Calculated properties

Compound	Space group	System	Theory	Remark	Result
CaB2GeO6	R-3	-	RPA@r²SCAN	-	ΔE$_{f}$ -2.64 eV/atom
rhombohedral SrPtCuZn	R3m, No. 160	uniaxial strain ∥ [1-100]: +1.6%	PBEsol	without LO-TO splitting	top zone-centre optical mode 228 1/cm
rhombohedral FrBe$_{2}$BO$_{3}$F$_{2}$	R32, No. 155	-	HSE06	-	computed smallest direct gap 7.335 eV
tetragonal KNaMgTe$_{2}$	I-4m2, No. 119	-	r²SCAN	-	computed smallest direct gap 2.490 eV
rhombohedral Cd$_{7}$S$_{6}$Se	R3m, No. 160	-	PBEsol+D3(BJ)	doubtful: it includes the strain energy of another functional's geometry	ΔE$_{f}$ -0.66 eV/atom
trigonal Ba$_{2}$ZnF$_{6}$	P-3m1, No. 164	-	r²SCAN+D4	-	ΔE$_{f}$ -3.70 eV/atom
tetragonal TaNi$_{6}$Cd	P4/mmm, No. 123	fixed TaNi$_{6}$In cell	LAK	-	density of states N(E) averaged over approximately E$_{F}$ ± 0.2 eV 0.838 states/eV per atom
wolframite-type scandium orthotantalate	-	uniaxial ε_[010] = -3%, ε$_{⊥}$ = 0	r²SCAN	-	strain energy E$_{s}$ 8.926 meV atom⁻¹; uniaxial stress (+ tensile, − compressive) -8.247 GPa
cubic Ta$_{3}$CrRu$_{4}$	Im-3m, No. 229	fixed V$_{3}$CrRu$_{4}$ cell	PBEsol	without LO-TO splitting	top zone-centre optical mode 314 1/cm
wurtzite-stannite MgCu$_{2}$SiSe$_{4}$	-	uniaxial strain ∥ [010]: -1.2%	r²SCAN	-	lowest zone-center optical phonon frequency (negative if imaginary) 45.36 1/cm; ε$_{∞}$ (isotropic average) 7.046; static refractive index n(0) averaged over directions 2.654
C15 TiCo$_{2}$	Fd-3m, No. 227	ε$_{biax}$ = +3% in the (110) plane, all other strains zero	HSE12	without LO-TO splitting	top zone-centre optical mode 344 1/cm
trigonal LiTlS	P3m1, No. 156	-	SCAN+rVV10	-	electron effective mass 0.45 mₑ
rhombohedral Sn$_{2}$Si$_{3}$C$_{4}$Ge	R3m, No. 160	6 GPa	r²SCAN	-	lattice parameter a 3.370 angstrom; unit cell dimension c 42.53 angstrom; crystallographic density D$_{x}$ 5.268 g/cc; ⟨d$_{NN}$⟩ 1.987 angstrom
Cd2HgSSe2	Cmc21	-	PBEsol	-	computed energy band gap 0.19 eV
CaVPt2Sn	I-4m2	-	r²SCAN	-	crystallographic density D$_{x}$ 9.979 g/cc; ⟨d$_{NN}$⟩ 2.724 angstrom; lattice parameter a 4.149 angstrom; unit cell dimension c 11.60 angstrom; V-site bond length averaged over the 8 nearest neighbours 2.779 angstrom
monoclinic Ba$_{3}$CdSn$_{2}$O$_{8}$	Pm, No. 6	-	r²SCAN	-	crystallographic density D$_{x}$ 6.522 g/cc; ⟨d$_{NN}$⟩ 2.219 angstrom; lattice parameter a 6.507 angstrom; cell parameter along the b axis 3.384 angstrom; unit cell dimension c 10.31 angstrom; cell angle beta (conventional cell) 93.60 °
tetragonal LiAg$_{2}$SO$_{4}$F	P-42m, No. 111	-	HSE06	-	crystallographic density D$_{x}$ 4.718 g/cc; ⟨d$_{NN}$⟩ 1.836 angstrom; lattice parameter a 4.611 angstrom; unit cell dimension c 5.590 angstrom; average distance from Ag to its 6 nearest neighbors 2.490 angstrom; average distance from Li to its 6 nearest neighbors 2.399 angstrom
tetragonal IrCu$_{2}$Al	I4/mmm, No. 139	-	PBEsol	-	density of states N(E) averaged over approximately E$_{F}$ ± 0.2 eV 0.517 states/eV per atom; average Fermi velocity 5.136 10⁵ m/s; Hill-averaged shear modulus G$_{H}$ 52.99 GPa; Hill-averaged Young's modulus 145.9 GPa; elastic stiffness c11 230.5 GPa; elastic stiffness c12 202.2 GPa
La2NiZn	Amm2	-	PBEsol	-	bulk modulus B 44 GPa
tetragonal BeCdSe$_{2}$	P-4m2, No. 115	ε$_{biax}$ = +1% in the (001) plane, all other strains zero	PET-MAD-S 1.6+D3(BJ) (machine-learned potential)	-	strain energy E$_{s}$ 1.774 meV atom⁻¹; mean in-plane stress σ$_{∥}$ (positive = tensile) 1.262 GPa
tetragonal Na$_{2}$BrCl	P4/mmm, No. 123	superlattice with 3/3 periodicity	SCAN0	-	computed energy band gap 6.82 eV
HfTiSe2Te2	P2/m	-2% uniaxial strain along [010]	optB88-vdW	-	volume per atom 27.1 Å³ per atom
Fr2MoCuI6	Fm-3m	at 0.5 GPa	BEEF-vdW	not the ground state	lowest zone-center optical phonon frequency (negative if imaginary) -37.62 1/cm
BaSrFe4P2As2	Amm2	-	PET-OMat-S (machine-learned potential)	-	volume per atom 18.3 Å³ per atom